Calculated properties

When rhombohedral CoTiCl6 (space group R-3) is calculated with GGA-PBEsol (remark: doubtful: two programs disagree under PBEsol), the extinction coefficient at 589 nm is 0.896.